Compound & Symmetry & Case & Method & Remark & Valence band maximum below the vacuum level [eV] \\
\hline
LiLuSTe & P3m1, #156 & (11$\bar{2}$0) slab, slab thickness = 8.2 Å & HISS+SOC & - & 5.95 \\
SrMg$_{2}$O$_{3}$ & Immm, #71 & (010) slab, slab thickness = 6.2 Å & r²SCAN+D3(BJ)-ATM & - & 4.11 \\
KCaBiI$_{6}$ & P312, #149 & (11$\bar{2}$0) slab, slab thickness = 11.8 Å & HSE12s & - & 6.87 \\
Cl6InLi2Rb(11-20) slab & R-3, #148 & 12.7 Å thick layer & HSEsol+SOC & - & 8.26 \\
SiAsS & P$\bar{1}$, #2 & ultrathin sheet, 4-layer-thick film & HSE06+D3 & doubtful: the cell may not be fully relaxed & 5.68 \\
K$_{2}$ZnF$_{4}$ (dipotassium tetrafluorozincate) & I4/mmm, #139 & (100) slab, slab thickness = 10.2 Å & PBEsol & - & 5.77 \\
YTlSSe & P6$_{3}$mc, #186 & (11$\bar{2}$0) slab, slab thickness = 10.1 Å & HISS & - & 4.77 \\
Rb2Hg2SnI4 & I4/mmm & (101) surface, 18.8 Å film & HSE06 & - & 4.72 \\
Sr$_{2}$AgO$_{2}$Br & R$\bar{3}$m, #166 & (11$\bar{2}$0) slab, slab thickness = 8.0 Å & r2SCAN & - & 4.03 \\
Hf2S3Se & P-3m1 & sheet, 2 layers & HSEsol & - & 6.68 \\
MgHfAs$_{2}$ & - & (11$\bar{2}$0) thin film, thickness ≈ 8 Å, indices referred to the ordered cell, P substituted for the outermost As & PBEsol & - & 4.20 \\
ordered ZnS$_{0.25}$Se$_{0.75}$ & Cm, #8 & (010) slab, slab thickness = 5.9 Å & BEEF-vdW & - & 6.04 \\
ordered BiSbS$_{1.5}$Se$_{1.5}$ & Pmc2$_{1}$, #26 & ultrathin sheet, thickness 1 layer & HSE06+D3(BJ) & doubtful & 5.96 \\
MgBe$_{2}$Zn$_{2}$S$_{5}$ & R3m, #160 & (11$\bar{2}$0) slab, slab thickness = 5.5 Å & N12-SX & - & 6.74 \\
Ca$_{3}$Ga$_{2}$O$_{6}$ & I4/mmm, #139 & (101) slab, slab thickness = 11.1 Å & HSE06 & - & 6.11 \\
InGa$_{2}$Al$_{3}$P$_{6}$ & C2, #5 & (100) slab, slab thickness = 17.6 Å & MS-PBEl & - & 5.65 \\
SrZn$_{2}$As$_{2}$ & - & (100) thin film, approximately 8 Å thick, indexed in the unit cell of the ordered structure & HSE06 & doubtful: this k-mesh is coarse for a metal & 3.93 \\
MgPb$_{6}$S$_{7}$ & C2/m, #12 & (100) slab, slab thickness = 12.9 Å & HSE06 & - & 4.86 \\
LiErS2 & R-3m & (11-20) surface, 3.9 Å film & PBEsol+SOC & - & 5.38 \\
Hf$_{3}$S$_{4}$SeTe & Cm, #8 & ultrathin sheet, 2-layer-thick film & HSE06+D3 & - & 5.52 \\
CsZnBr$_{3}$ & C2/m, #12 & (001) slab, slab thickness = 5.8 Å & HSE06 & - & 7.34 \\
ordered Ga$_{0.5}$Al$_{0.5}$Sb & Pmn2$_{1}$, #31 & (100) slab, slab thickness = 4.3 Å & MS1 & - & 5.38 \\
Pb$_{4}$GeTe$_{5}$ & I4, #79 & (100) slab, slab thickness = 15.0 Å & r²SCAN+rVV10 & - & 4.85 \\
InSbSnS & R3m, #160 & (11$\bar{2}$0) slab, slab thickness = 9.5 Å & LDA & - & 4.75 \\